Calculated properties

Calculations on neutral interstitial Sb (Sb(i)) in Ba5Sb3 (P63/mcm) (32-atom simulation cell) with vdW-DF2 yield a density of states within about 0.4 eV of the Fermi level of 0.245 states/eV per atom.
Calculations on a neutral Ir vacancy defect (VIr) in Al2PtCo2IrTi2 (P-4m2) (32-atom simulation cell) with r2SCAN yield a density of states within about 0.4 eV of the Fermi level of 0.318 states/eV per atom, a spin polarisation near the Fermi level of 81.93 %, a net spin moment of the cell of 9 μB and a largest spin moment on one atom of 1.530 μB.
With rev-vdW-DF2, we obtain for a Re substitutional on Pt (RePt) (4-fold site) in Pt2Si (P31m) (site fraction 1/18) a density of states within about 0.4 eV of the Fermi level of 0.323 states/eV per atom.
Calculations on CoRu5Mo (P3m1) with r2SCAN yield a density of states within about 0.4 eV of the Fermi level of 0.922 states/eV per atom, a spin polarisation near the Fermi level of -5.10 % and a largest spin moment on one atom of 1.793 μB.
With PBEsol, we obtain for AlAuAg7GeSb (Cm) a density of states within about 0.4 eV of the Fermi level of 0.314 states/eV per atom, a shear modulus (Hill average) of 23.30 GPa, a Young's modulus (Hill average) of 65.24 GPa, a highest zone-centre vibration of the computed cell of 212.6 cm⁻¹, an energy of mixing from Ag7AuAl2Sb and Ag7AuGe2Sb in the Cm structure of 1.707 meV/atom and a Poisson's ratio (Hill average) of 0.400.
With BLYP, we obtain for Ca2RhGeSn (C2/m) a density of states within about 0.4 eV of the Fermi level of 0.475 states/eV per atom.
With r2SCAN, we obtain for a neutral Pd vacancy in Ta3Pd2 (I4/mmm) (25-atom cell) a density of states within about 0.4 eV of the Fermi level of 0.727 states/eV per atom.
Calculations on a neutral Ru antisite on the Ca site (RuCa) in RuCa6O8 (I4/mmm) (30-atom simulation cell) with BEEF-vdW (remark: doubtful: the average over energy may be far from the value at the Fermi level itself, and can even change the other way) yield a density of states within about 0.4 eV of the Fermi level of 0.341 states/eV per atom and a spin polarisation near the Fermi level of -63.23 %.